Simulation summary

When an In atom (bonded to 4 O at 2.04 to 2.14 Å) in amorphous InGaZnO4 with a low mass density of 4.75 g cm⁻³ (defect-free, melt-quenched sample 4) is calculated with HSE06 on r²SCAN geometries (remark: such values missed their lab check, which had only other elements; a learned potential made the glass), the quadrupole coupling C_Q of ¹¹⁵In is 207 MHz.